Simulation summary

According to r²SCAN+rVV10, C14H8MnN8 (C2/c) has a mass density of 1.62 g/cm^3. At the r²SCAN+U level, Sr6Co3FeO12 (C2) (remark: elastically unstable) shows a mass density of 5.50 g/cm^3. At the r²SCAN level, Ba2BiTaO6 (R-3) shows a mass density of 8.01 g/cm^3. At the r²SCAN level, Ga2SnS4 (Cccm) shows a mass density of 4.01 g/cm^3. According to r²SCAN, Cu2TaF8 (P-3m1) (remark: elastically unstable) has a mass density of 5.28 g/cm^3. At the r²SCAN+rVV10 level, HgBr2 (P-3m1) shows a mass density of 6.80 g/cm^3. In experiments on HgBr2 (rhombic, Cmc21), the density is 6.05 g/cm³. According to r²SCAN, La2NiIr3Si4 (P-4m2) has a mass density of 9.78 g/cm^3. According to r²SCAN, Sr2WO5 (Cmcm) has a mass density of 5.45 g/cm^3. According to r²SCAN, ZrPtAuZn (F-43m) has a mass density of 13.3 g/cm^3. According to r²SCAN+rVV10, C3H4KN3O4 (C2/m) has a mass density of 2.04 g/cm^3. At the r²SCAN+rVV10 level, BiPS4 (Ibca) shows a mass density of 4.27 g/cm^3. Experimentally, BiPS4 (Ibca) has a density of 4.18 g/cm³ (single crystal, directly measured density). At the r²SCAN level, β-Cr3Al9Si shows a mass density of 3.72 g/cm^3. At the r²SCAN level, LaRuSbO6 (P312) shows a mass density of 6.09 g/cm^3. At the r²SCAN level, Sr2Pt3ZnSn4 (P-4m2) shows a mass density of 9.28 g/cm^3. According to r²SCAN, Ni6Pt5Ga (Immm) has a mass density of 14.9 g/cm^3. According to r²SCAN, SrNi2Sb2 (I4/mmm) has a mass density of 7.00 g/cm^3.